compound  case  theory  remark  d33 piezoelectric coefficient [pm/V]
polar orthorhombic ZrO2 (space group Pca2_1) with 6.25% of the cations replaced by Ba and 6.25% by W  zero external stress, one Zr28Ba2W2O64 SQS supercell, one domain, index 1 for the long axis and 3 for the polar axis, pointing along P relative to fluorite  DFT (LDA)  not checked against measurements; uncertain, as one strain is very soft; functionals disagree widely  -7.3